DFT results

Formula, Space group, System, Functional, Remark, Result
glassy InGaZnO4, -, "O atom (bonded to 4 Zn; 3.76 Å from the defect) at interstitial H (charge +1; as a hydroxyl; nearest metals Zn at 2.4 Å, In at 2.7 Å, In at 2.9 Å, Zn at 2.9 Å and In at 2.9 Å)", r²SCAN, such values missed their lab check; a learned potential made the glass; includes a lasting rearrangement of the glass, ¹⁷O quadrupolar coupling constant C_Q 5.00 MHz; EFG asymmetry parameter η 0.15
antipolar orthorhombic Pbca Hf0.5Zr0.5O2, -, "Hf16Zr16O64 SQS supercell, one configuration, matched to the polar phase's (111) plane at +2% biaxial strain, own lowest-energy orientation", r²SCAN+rVV10, -, mean net Bader charge of Hf 2.73 e; mean net Bader charge of Zr 2.69 e; mean net Bader charge of O -1.36 e
baddeleyite-type hafnium oxide, -, "point defect W_{Hf}, M_tot = 0 μ_B at q = +2, M_tot = 1 μ_B at q = +1", r²SCAN, -, "mass-weighted displacement ΔQ between charge states +2 and +1 1.53 amu^½ Å; largest atom displacement on changing charge state, +2/+1 0.11 Å"
gas-phase dissociative ionization e⁻ + MoCl3(NCMe) → MoCl3 + MeCN⁺ + 2 e⁻, -, NCMe: acetonitrile, r²SCAN-D4//ωB97X-D3(BJ), not checked against measurements, 0 K thermochemical threshold energy 12.53 eV
gas-phase ion-pair formation e⁻ + W(O)Me → WMe⁺ + O⁻ + e⁻, -, -, r²SCAN-D4//ωB97X-D3(BJ), not checked against measurements, 0 K thermochemical threshold energy 13.29 eV
"La+W co-substituted ZrO2 with the tetragonal P42/nmc structure (cation-site fractions: 6.25% La, 3.12% W)", -, "fully relaxed, single Zr29La2WO64 SQS", r²SCAN+rVV10, -, mean Z* of La 4.29 e; mean Z* of Zr 5.44 e; mean Z* of W 6.36 e; mean Z* of O -2.70 e
SiCl3CH3* → CH3* + SiCl3* on Si-terminated tetragonal WSi2(112), -, -, RPBE//rev-vdW-DF2, "only an estimate, as no saddle converged; the reactant is unbound in this method, so this means little", activation energy (Ea) relative to the adsorbed reactant state 2.13 eV
CoAl, Pm-3m, "free-standing 0.8 nm thick (110) film, 4 atomic layers, 300 K, current along [001], by projection on atomic spheres", PBEsol, -, proportion of the total ballistic conductance G_bal on the Al and Co atoms of plane 1 from the top 31.5 %; proportion of the total ballistic conductance G_bal on the Al and Co atoms of plane 2 from the top 18.5 %
Cu substituting for N in free-standing single-layer h-BN, -, -, r²SCAN+rVV10+SOC, such values missed their lab check, ε(2+/+) − Ev -1.22 eV; ε(+2/+1) − E_vac -7.26 eV; ε(+/0) − Ev 1.16 eV; ε(+1/0) − E_vac -4.88 eV; acceptor ionization energy (0/-) 4.43 eV; ε(0/-1) − E_vac -1.61 eV
otherwise clean Si(001)-2×1 with one Ge atom substituted at the nearest equivalent top-layer site that is not bonded to the site, -, "reaction BH2* → BH* + H* (decomposition of an adsorbed fragment; the group's H moves to a surface Si atom that is three or more bonds from its site, and its B atom bonds to a surface Si atom that is two bonds from its site) at the two atoms of one dimer (Si-BH2 and Si-H), surface supercell of 2.36 nm²", rev-vdW-DF2//r²SCAN+rVV10, r2SCAN+rVV10 missed its lab check on barriers; a bare dimer is flat rather than buckled in some state; a spin crossing wasn't calculated; a structure isn't fully relaxed; the surface rearranged as it relaxed, activation energy 1.83 eV; backward reaction barrier 2.09 eV
aluminum antimonide (AlSb), -, point defect Mo_{i}, HSE06, -, "shortest Mo–Al bond length, q = +2 2.68 Å; shortest Mo–Al bond length, q = +1 2.63 Å"
bare W(110) slab, -, "reaction [C5H7O2]* + MoOF4 → F* + [C5H7O2]MoOF3* at a full inhibitor layer of acetylacetone (enol) (bound by Hacac → C5H7O2* + ½ H2; 2.7 per nm²), 1.48 nm² periodic slab, gas held at 10 Pa", transition-state theory on r²SCAN+rVV10, "not checked against measurements; an unconfirmed saddle; the adsorbed precursor is ionized, so this holds only at about one per cell; the product can fall back, so it assumes a further step that takes 1 s; with estimated vibrations", "log10 of the net turnover frequency in s⁻¹ at 250 °C, neglecting competing reactions -9.1; log10 of the net turnover frequency in s⁻¹ at 400 °C, neglecting competing reactions -10.1; log10 of the net turnover frequency in s⁻¹ at 550 °C, neglecting competing reactions -10.8"